First-principles data

## tetragonal Ni₂PtSi₂ (P4/mbm)
r2SCAN results
volume-normalised absorption cross-section of a small spherical particle in water over 400–700 nm: 13 μm²/μm³
volume-normalised absorption cross-section of a small spherical particle in water over 700–1350 nm: 4.8 μm²/μm³

## Hf3NbPd2 (P4/mmm)
r2SCAN results
volume-normalised absorption cross-section of a small spherical particle in water over 400–700 nm: 21 μm²/μm³
volume-normalised absorption cross-section of a small spherical particle in water over 700–1350 nm: 4.2 μm²/μm³

## orthorhombic LaY₂Zn₄Si₄ (Immm)
r2SCAN results
volume-normalised absorption cross-section of a small spherical particle in water over 400–700 nm: 12 μm²/μm³
volume-normalised absorption cross-section of a small spherical particle in water over 700–1350 nm: 4.5 μm²/μm³

## tetragonal CuGa₈ (I4/mmm)
r2SCAN results
volume-normalised absorption cross-section of a small spherical particle in water over 400–700 nm: 2.5 μm²/μm³
volume-normalised absorption cross-section of a small spherical particle in water over 700–1350 nm: 0.67 μm²/μm³

## orthorhombic Ti₄Ru₃Pt (Pmmm)
r2SCAN results
volume-normalised absorption cross-section of a small spherical particle in water over 400–700 nm: 7.6 μm²/μm³
volume-normalised absorption cross-section of a small spherical particle in water over 700–1350 nm: 4.5 μm²/μm³

## monoclinic Mg₇Sn₅ (C2/m)
r2SCAN results
volume-normalised absorption cross-section of a small spherical particle in water over 400–700 nm: 9.5 μm²/μm³
volume-normalised absorption cross-section of a small spherical particle in water over 700–1350 nm: 3.1 μm²/μm³

## hexagonal Ba₂ZnGe₃ (P6₃/mmc)
r2SCAN results
volume-normalised absorption cross-section of a small spherical particle in water over 400–700 nm: 13 μm²/μm³
volume-normalised absorption cross-section of a small spherical particle in water over 700–1350 nm: 3.2 μm²/μm³

## Ir2Ga (C2/m)
r2SCAN results
volume-normalised absorption cross-section of a small spherical particle in water over 400–700 nm: 12 μm²/μm³
volume-normalised absorption cross-section of a small spherical particle in water over 700–1350 nm: 4.1 μm²/μm³

## tetragonal LaNiBi₂ (P4/nmm)
r²SCAN+rVV10 results
volume-normalised absorption cross-section of a small spherical particle in water over 400–700 nm: 19 μm²/μm³
volume-normalised absorption cross-section of a small spherical particle in water over 700–1350 nm: 6.9 μm²/μm³

## hexagonal NiAuO₂ (P6₃/mmc)
r²SCAN+U results
volume-normalised absorption cross-section of a small spherical particle in water over 400–700 nm: 15 μm²/μm³
volume-normalised absorption cross-section of a small spherical particle in water over 700–1350 nm: 23 μm²/μm³

## monoclinic Ag₅TeO₆ (C2/m)
r2SCAN results
volume-normalised absorption cross-section of a small spherical particle in water over 400–700 nm: 10 μm²/μm³
volume-normalised absorption cross-section of a small spherical particle in water over 700–1350 nm: 14 μm²/μm³

## orthorhombic Ti₂RhIr (Cmcm)
r2SCAN results
volume-normalised absorption cross-section of a small spherical particle in water over 400–700 nm: 8.6 μm²/μm³
volume-normalised absorption cross-section of a small spherical particle in water over 700–1350 nm: 3.4 μm²/μm³

## Ni8Al2Sn (C2/m)
r2SCAN results
volume-normalised absorption cross-section of a small spherical particle in water over 400–700 nm: 23 μm²/μm³
volume-normalised absorption cross-section of a small spherical particle in water over 700–1350 nm: 4.8 μm²/μm³

## orthorhombic CuHfSnS₄ (Imma)
r2SCAN results
volume-normalised absorption cross-section of a small spherical particle in water over 400–700 nm: 11 μm²/μm³
volume-normalised absorption cross-section of a small spherical particle in water over 700–1350 nm: 3.3 μm²/μm³

## tetragonal Sc₄Pt₅Al (P4/mmm)
r2SCAN results
volume-normalised absorption cross-section of a small spherical particle in water over 400–700 nm: 31 μm²/μm³
volume-normalised absorption cross-section of a small spherical particle in water over 700–1350 nm: 5.4 μm²/μm³

## hexagonal PrCuPb (P6₃/mmc)
r2SCAN results
volume-normalised absorption cross-section of a small spherical particle in water over 400–700 nm: 16 μm²/μm³
volume-normalised absorption cross-section of a small spherical particle in water over 700–1350 nm: 4.9 μm²/μm³